Calculated properties

Calculations on an extra S atom in amorphous TiSi (in one cell, at the highest saddle of the easiest endless path, with nearby atoms Ti 2.16, Si 2.33, Ti 2.42, Si 2.43, Ti 2.45 Å away) with r2SCAN (remark: a learned potential made the glass) yield a S net atomic charge (Bader partitioning) of -1.43 e, an estimated partial volume per S atom of 12.3 Å3 and a maximum atomic displacement in the host (occurring for Si) of 1.03 Å.

Calculations on a nearest-neighbor S$_{\mathrm{N}}$–Ca$_{\mathrm{Ga}}$ pair in wurtzite gallium nitride [P6$_{3}$mc] (charge 0, atom: S with 3 Ga at 2.23 Å and 1 Ca at 2.53 Å, part of the defect) with r2SCAN yield a ground-state partial charge on sulfur from Bader analysis of -1.07 e.

With r2SCAN, we obtain for a nearest-neighbor S$_{\mathrm{As}}$–C$_{\mathrm{As}}$ pair in zinc-blende gallium arsenide (charge 0, atom: S with 4 Ga at 2.45 to 2.69 Å, part of the defect) a ground-state partial charge on sulfur from Bader analysis of -0.88 e.

With r2SCAN on r2SCAN+rVV10 geometries, we obtain for an S atom (in F3S; bonded to 3 F, and to O of the surface) of reacted SF4 (split into F3S (on O) and F (on Hf)) on HfO$_{2}$($\bar{1}$11) (monoclinic, hydroxylated, 2.3 terminal OH nm⁻² + 2.3 bridging OH nm⁻²) (coverage 0.76 per nm²) (remark: other products may be lower; less sure, as electrons probably drifted into a level that the hole pulls down) a q$_{Bader}$(S) with the core hole (hole charge included) of 2.02 e and an increase in the adsorbate's Bader electron population with the core hole (an overestimate of the charge transfer) of 0.58.